First-principles data

| crystal | symmetry | case | method | result |
|---|---|---|---|---|
| Hf$_{2}$Te | C2/m, no. 12 | (100) surface, 7.5-Å-thick slab | DFT (PBEsol) | theoretical energy gap 0.00 eV |
| SrGeN$_{2}$ | I$\bar{4}$2d, no. 122 | (110) surface, 6.0-Å-thick slab | DFT (PBEsol) | CBM depth below vacuum 2.44 eV |
| Nb$_{3}$CrAl$_{2}$C$_{2}$ | P3m1, no. 156 | (11$\bar{2}$0) surface, 4.6-Å-thick slab | DFT (PBEsol) | electronic density of states near the Fermi level (within about 0.2 eV) 0.594 states/eV per atom |
| Ti2TaW2Mo4 | C2/m | - | WC | electronic density of states near the Fermi level (within about 0.2 eV) 0.738 states/eV per atom |